Q: What does ωB97X-D3(BJ) give for gaseous Cu(NMe2)2⁺ (singlet, cation of: bis(dimethylamido)copper) (remark: a ground state's spin is unsure)?
A: The Hirshfeld charge on the Cu atom is 0.44 e and the Hirshfeld charge on each dimethylamido ligand is 0.28 e.

Task: estimate the ωB97X-D3(BJ) result for gaseous CuCl2 (name: copper dichloride).
Answer: Hirshfeld charge on the Cu atom 0.55 e, Hirshfeld charge on each Cl atom -0.28 e, Hirshfeld spin population on the Cu atom 0.57 and Hirshfeld spin population on each Cl atom 0.22

Q: What does ωB97X-D3(BJ) give for gaseous CuCp(C2Me2) (name: (2-butyne)(cyclopentadienyl)copper)?
A: The Hirshfeld charge on the Cu atom is 0.40 e, the Hirshfeld charge on the cyclopentadienyl ligand is -0.43 e and the Hirshfeld charge on the 2-butyne ligand is 0.02 e.

Q: What does ωB97X-D3(BJ) give for gaseous CuCl2⁻ (singlet, anion of: copper dichloride)?
A: The Hirshfeld charge on the Cu atom is 0.11 e and the Hirshfeld charge on each Cl atom is -0.56 e.

Task: estimate the ωB97X-D3(BJ) result for gaseous CuCl(thf)⁺ (doublet, cation of: chloro(tetrahydrofuran)copper).
Answer: Hirshfeld charge on the Cu atom 0.65 e, Hirshfeld charge on the Cl atom -0.04 e, Hirshfeld charge on the tetrahydrofuran ligand 0.39 e, Hirshfeld spin population on the Cu atom 0.47, Hirshfeld spin population on the Cl atom 0.48 and Hirshfeld spin population on the tetrahydrofuran ligand 0.06

Task: estimate the ωB97X-D3(BJ) result for gaseous CuCl(NCMe) (name: (acetonitrile)chlorocopper).
Answer: Hirshfeld charge on the Cu atom 0.31 e, Hirshfeld charge on the Cl atom -0.47 e and Hirshfeld charge on the acetonitrile ligand 0.17 e

Task: estimate the ωB97X-D3(BJ) result for gaseous Cu(NEtMe)⁻ (doublet, anion of: (ethylmethylamido)copper).
Answer: Hirshfeld charge on the Cu atom -0.35 e, Hirshfeld charge on the ethylmethylamido ligand -0.65 e, Hirshfeld spin population on the Cu atom 0.90 and Hirshfeld spin population on the ethylmethylamido ligand 0.10

Task: estimate the ωB97X-D3(BJ) result for gaseous Cu(acac)⁻ (doublet, anion of: (acetylacetonato)copper).
Answer: Hirshfeld charge on the Cu atom -0.31 e, Hirshfeld charge on the acetylacetonato ligand -0.69 e, Hirshfeld spin population on the Cu atom 0.92 and Hirshfeld spin population on the acetylacetonato ligand 0.07

Task: estimate the ωB97X-D3(BJ) result for gaseous Cu(NMe2)2 (name: bis(dimethylamido)copper).
Answer: Hirshfeld charge on the Cu atom 0.41 e, Hirshfeld charge on each dimethylamido ligand -0.21 e, Hirshfeld spin population on the Cu atom 0.30 and Hirshfeld spin population on each dimethylamido ligand 0.35

Q: What does ωB97X-D3(BJ) give for gaseous CuH(vtms)⁻ (doublet, anion of: hydrido(vinyltrimethylsilane)copper)?
A: The Hirshfeld charge on the Cu atom is 0.07 e, the Hirshfeld charge on the lone H on the central Cu is -0.33 e, the Hirshfeld charge on the vinyltrimethylsilane ligand is -0.74 e, the Hirshfeld spin population on the Cu atom is 0.24, the Hirshfeld spin population on the lone H on the central Cu is 0.01 and the Hirshfeld spin population on the vinyltrimethylsilane ligand is 0.76.

Task: estimate the ωB97X-D3(BJ) result for gaseous CuCl⁺ (doublet, cation of: copper monochloride).
Answer: Hirshfeld charge on the Cu atom 0.82 e, Hirshfeld charge on the Cl atom 0.18 e, Hirshfeld spin population on the Cu atom 0.23 and Hirshfeld spin population on the Cl atom 0.77

Task: estimate the ωB97X-D3(BJ) result for gaseous CuCl(SMe2) (name: chloro(dimethyl sulfide)copper).
Answer: Hirshfeld charge on the Cu atom 0.24 e, Hirshfeld charge on the Cl atom -0.47 e and Hirshfeld charge on the dimethyl sulfide ligand 0.23 e